[r2SCAN+rVV10] rhombohedral Mg6SnO7 (magnesium tin oxide) (space group R-3m, no. 166): CBM effective mass = 0.65 mₑ
[r2SCAN] monoclinic CdMg3O4 (cadmium magnesium oxide) (space group Pm, no. 6): CBM effective mass = 0.33 mₑ